We ran r²SCAN on r²SCAN+rVV10 geometries on a T-phase (P42/nmc) ZrO2 (101) film with 6 layers of metal ions and vacuum on both sides (indexed on a 3.6 × 3.6 × 5.2 Å cell, with 2 H2O taken up on each face, doped with 1 La for Zr and 1 interstitial H per 45 Å² cell, dopants in the second cation layer) (remark: not checked against measurements) and found that its solution energy relative to hexagonal La2O3, H2O and monoclinic ZrO2 is -0.335 eV per La.
We ran PBEsol on r²SCAN+rVV10 geometries on a T-phase (P42/nmc) Hf0.5Zr0.5O2 (101) film with 6 layers of metal ions and vacuum on both sides (indexed on a 3.6 × 3.6 × 5.2 Å cell, Hf and Zr in alternate planes, with 2 H2O taken up on each face, doped with 2 La for Hf and 1 O vacancy per 45 Å² cell, dopants in the second cation layer at the face with the higher vacuum level before doping) (remark: not checked against measurements) and found that its solution energy (hexagonal La2O3 consumed, monoclinic HfO2 formed) is -0.280 eV per La.
We ran r²SCAN on r²SCAN+rVV10 geometries on a free-standing α-Al2O3(0001) thin film (corundum, R-3c, 7 cation layers) (indices on the 4.8×4.8×13.0 Å cell, (2×2) cell, no passivation, 1 substitutional La on Al per 78 Å² supercell, dopants at mid-slab) (remark: not checked against measurements) and found that its solution energy (taking up hexagonal La2O3 and giving off corundum) is 4.700 eV per La and its absolute change on doping in the vacuum-level difference between the two faces is 0.65 eV.
We ran PBEsol on r²SCAN+rVV10 geometries on a vacuum-separated HfO2 (001) slab containing 6 cation planes and constructed from the antipolar orthorhombic structure (space group Pbca) (indexed on a 10.0 × 5.2 × 5.0 Å cell, bare, doped with 1 La for Hf and 1 interstitial H per 52 Å² cell, dopants in the middle layers) (remark: not checked against measurements; includes a rearrangement of a face) and found that its solution energy relative to hexagonal La2O3, H2O and monoclinic HfO2 is 0.346 eV per La and its absolute change on doping in the vacuum-level difference between the two faces is 0.89 eV.
When free-standing wz-AlN(10-10) (bulk space group P6_3mc, thickness of 6 cation layers) (bare 3×2 supercell of 92 Å² with 1 La substituting for Al, dopants in cation layer 2 from the surface) is calculated with one-shot HSE06 on r²SCAN+rVV10 orbitals and geometries (remark: not checked against measurements), the solution energy (taking up rock-salt LaN and giving off wurtzite AlN) is 2.159 eV per La.